crystal  system  theory  remark  top filled electronic level, measured from the vacuum level on the side where the atom sits [eV]  LUMO energy relative to the vacuum level on the atom's side [eV]
one Ru atom on a free-standing 1H-MoS$_2$ monolayer with a top-bottom S vacancy pair at the closest possible separation  where it lands, in a periodic sheet of 79 atoms  r2SCAN+rVV10  -  -5.36  -4.61
lone indium atom on a free-standing one-layer 1T-SnS$_2$ membrane with two S vacancies, one in each face and as near each other as possible  where it lands, in a periodic sheet of 46 atoms  r2SCAN+rVV10  -  -5.37  -4.96
single Bi atom on a suspended 1T-PtSe$_2$ monolayer containing a single Pt vacancy  where it lands from above, in a periodic sheet of 47 atoms  HSE06+rVV10 on r2SCAN+rVV10 geometries  -  -5.04  -4.37
single Ca atom on free-standing ML h-BN with an N-rich 5-7 tilt grain boundary (N-N bonds, misorientation 21.8°)  where it lands from above, in a periodic sheet of 96 atoms  HSE06+rVV10 on r2SCAN+rVV10 geometries  the cell has a second, opposite boundary  -4.87  -2.10
Au on free-standing 1L h-BN with a V_B under +2% biaxial strain (tensile)  where it lands, in a periodic sheet of 71 atoms  r2SCAN+rVV10  -  -5.41  -3.92
one Co atom on a free-standing 1H-MoSe$_2$ monolayer with a top-bottom Se vacancy pair at the closest possible separation  where it lands, in a periodic sheet of 79 atoms  r2SCAN+rVV10  -  -4.80  -4.23
one Sb adatom on free-standing monolayer h-BN with a four-atom hole (one N and its three neighbours) whose 6 rim atoms are replaced by O  where it lands, in a periodic sheet of 68 atoms  r2SCAN+rVV10  -  -5.06  -2.60
single zinc adatom on suspended monolayer MoSe$_2$ (1H polytype) without defects  where it lands, in a periodic sheet of 81 atoms  r2SCAN+rVV10  -  -5.61  -4.04
single Ir atom on freestanding 1H-phase MoS$_2$ monolayer with both S atoms removed from each of two neighbouring columns  where it lands, in a periodic sheet of 77 atoms  r2SCAN+rVV10  -  -5.56  -5.10
Ru adatom on freestanding pristine 1H-WSe$_2$ monolayer, biaxially stretched by 2%  where it lands, in a periodic sheet of 81 atoms  r2SCAN+rVV10  -  -4.84  -3.95
single Rh atom on S-deficient freestanding monolayer GaS, one S atom removed from the top surface  where it lands from above, in a periodic sheet of 63 atoms  r2SCAN+rVV10  -  -6.15  -5.60
one Mo atom on free-standing monolayer h-BN with a six-atom hole (one ring) whose 6 rim atoms each carry one H  where it lands, in a periodic sheet of 72 atoms  r2SCAN+rVV10  -  -4.51  -1.87
one Sn atom on free-standing pristine monolayer 1H-MoS2  where it lands, in a periodic sheet of 81 atoms  HSE06+rVV10 on r2SCAN+rVV10 geometries  -  -4.94  -4.12
Sc single atom on pristine GaS monolayer, free-standing  where it lands, in a periodic sheet of 64 atoms  r2SCAN+rVV10  -  -3.66  -3.43
one Cu atom on a free-standing 1H-WSe$_2$ monolayer with a top-bottom Se vacancy pair at the closest possible separation  where it lands, in a periodic sheet of 79 atoms  HSE06+rVV10 on r2SCAN+rVV10 geometries  -  -4.79  -3.94
one Zn atom on free-standing monolayer h-BN with a six-atom hole (one ring)  where it lands, in a periodic sheet of 66 atoms  r2SCAN+rVV10  -  -4.51  -3.24
one Rh atom on free-standing monolayer InSe with one Se vacancy in the upper face  where it lands from above, in a periodic sheet of 63 atoms  HSE06+rVV10 on r2SCAN+rVV10 geometries  -  -6.23  -4.75
lone lithium atom on a free-standing one-layer 1H-WSe$_2$ membrane with one missing Se atom in the top face  where it lands from above, in a periodic sheet of 80 atoms  HSE06+rVV10 on r2SCAN+rVV10 geometries  -  -4.75  -3.66
single Cd atom on freestanding pristine monolayer 1T-SnS$_2$  where it lands, in a periodic sheet of 48 atoms  r2SCAN+rVV10  -  -5.42  -4.75
single Pd atom on S-deficient freestanding monolayer GaS, one S atom removed from the top surface  where it lands from above, in a periodic sheet of 63 atoms  r2SCAN+rVV10  -  -6.21  -3.60
1T-PtSe$_2$ monolayer, free-standing, with one top-side Se point vacancy and one Re atom  where it lands from above, in a periodic sheet of 47 atoms  r2SCAN+rVV10  -  -5.79  -4.23
single Pt atom on freestanding monolayer 1H-WSe$_2$ with one W and three adjacent Se atoms removed from the upper face  where it lands from above, in a periodic sheet of 77 atoms  r2SCAN+rVV10  -  -5.21  -4.81
one K atom on free-standing monolayer 1H-MoS2 with two S vacancies, one in each face and as close as they can be  where it lands, in a periodic sheet of 79 atoms  r2SCAN+rVV10  -  -4.56  -3.95
free-standing h-BN monolayer with one six-membered ring removed, plus one K adatom  where it lands, in a periodic sheet of 66 atoms  r2SCAN+rVV10  -  -3.91  -2.63
one Sn atom on suspended single-layer 1H-MoTe$_2$ with one O substituting for Te on the upper side  where it lands from above, in a periodic sheet of 63 atoms  r2SCAN+rVV10  -  -4.17  -3.83
one Sn atom on free-standing monolayer 1H-MoSe2 with one Se vacancy in the upper face  where it lands from above, in a periodic sheet of 80 atoms  HSE06+rVV10 on r2SCAN+rVV10 geometries  -  -5.66  -4.54
single Rh atom on freestanding 1H-phase WS$_2$ monolayer with both S atoms removed from each of two neighbouring columns  where it lands, in a periodic sheet of 77 atoms  r2SCAN+rVV10  -  -5.45  -4.92
one Rh atom on free-standing monolayer GaSe with one Se vacancy in the upper face  where it lands from above, in a periodic sheet of 63 atoms  r2SCAN+rVV10  -  -5.86  -5.38
one Sb atom on free-standing monolayer 1H-MoSe2 with a vacancy of one Mo and three of its Se neighbours (cut from the upper face)  where it lands from above, in a periodic sheet of 77 atoms  r2SCAN+rVV10  -  -5.24  -4.74
single Fe atom on freestanding 1H-phase MoS$_2$ monolayer with both S atoms removed from each of two neighbouring columns  where it lands, in a periodic sheet of 77 atoms  HSE06+rVV10 on r2SCAN+rVV10 geometries  -  -5.86  -4.85
single Pb atom on freestanding pristine monolayer 1T-SnS$_2$  where it lands, in a periodic sheet of 48 atoms  HSE06+rVV10 on r2SCAN+rVV10 geometries  the spin state depends on the k-mesh  -4.97  -4.28
Rh single atom on free-standing 1H-phase MoS$_2$ monolayer with one Nb dopant occupying one Mo site  where it lands, in a periodic sheet of 81 atoms  HSE06+rVV10 on r2SCAN+rVV10 geometries  -  -5.91  -4.47